DFT results

Within PBE+D3(BJ), SnMoS4 [P-6m2] (+1.5% biaxial strain in the (0001) plane) is found to have a relative change in the (0001) interplanar spacing of -0.651 %.